First-principles data

r2SCAN gives interstitial F in 4H-SiC (space group P63mc) (4H polytype, charge -1, C3v symmetry, local vibrational mode: the highest of 2 found about its light atoms, mostly of atoms other than the defect's F) (remark: further local modes may be missing; may lie within the host's longitudinal optical band) a fraction of the mode's kinetic energy on a C atom 2.26 Å from the defect's F atom (larger fraction of 2 such atoms) of 0.26, a lesser of the fractional contributions to the mode kinetic energy from the 2 C neighbours 2.26 Å away from the F of the defect of 0.24 and a fractional contribution to the mode kinetic energy from a C neighbour 2.27 Å away from the F of the defect of 0.22.